Computed values

Y2Ni3CuSn4 [No. 115]
functional: r2SCAN
wavelength at the reflectance minimum: 600 nm
reflectance at the dip minimum: 41 %

La5Pb3Se [P63/mcm]
functional: r2SCAN
density of electronic states at ε_F: 0.47 per eV per atom

Ta3W2Mo3 [Pmmm]
functional: r2SCAN
ε″ (interband, 3 eV): 21
ε″ (interband, 5 eV): 21

CaCeNb2O8 [No. 82]
functional: r2SCAN
E_above_hull: 23 meV atom⁻¹
cohesive energy: 6.72 eV atom⁻¹
ρ: 5.41 g/cc

CaB2S4 [Pbcn]
functional: r2SCAN shifted to the HSE06 gap
static refractive index n(0): 2.21
ion-clamped dielectric constant: 4.91
refractive index at 589 nm: 2.33
birefringence in the long-wavelength limit: 0.470
birefringence at a wavelength of 589 nm: 0.572
constringence: 13

PdPBr3 [No. 12]
functional: r2SCAN+rVV10
E_above_hull: 0.0 meV atom⁻¹
cohesive energy: 2.92 eV atom⁻¹
ρ: 4.21 g/cc

Rb3Sc3NpS8 [No. 166]
functional: r2SCAN+rVV10
Rb 4p orbital occupancy per atom: 6.0
centroid of the occupied Rb 4p PDOS (E_VBM = 0): -10.97 eV
Sc 3d orbital occupancy per atom: 1.6
Np 6d orbital occupancy per atom: 2.4
Np 5f orbital occupancy per atom: 3.9
centroid of the occupied Np 5f PDOS (E_VBM = 0): -0.82 eV

Ca3AlAs3 [No. 62]
functional: r2SCAN
average QTAIM atomic volume of Ca: 14.5 Å^3
average QTAIM atomic volume of Al: 8.1 Å^3
average QTAIM atomic volume of As: 40.1 Å^3

YSc2Rh [No. 63]
functional: r2SCAN
ρλ along the worst axis: 37.5 ×10⁻¹⁶ Ω m²
charge-current spin polarization P_j: 13 %

Cs2NpO2(SO4)2 [P21/c]
functional: r2SCAN+U
formation energy per atom: -2.24 eV atom⁻¹

C8H2Cl2N2O2 [No. 62]
functional: r2SCAN+rVV10
C 2p orbital occupancy per atom: 2.3
centroid of the occupied C 2p PDOS (E_VBM = 0): -5.65 eV
H 1s orbital occupancy per atom: 0.4
centroid of the occupied H 1s PDOS (E_VBM = 0): -9.05 eV
O 2p orbital occupancy per atom: 4.6
centroid of the occupied O 2p PDOS (E_VBM = 0): -5.23 eV

Zr6NbRh2 [No. 12]
functional: r2SCAN
color coordinate L*: 81
redness (a*): 0.00
colour coordinate b*: 4
colour coordinate C* (CIELAB): 4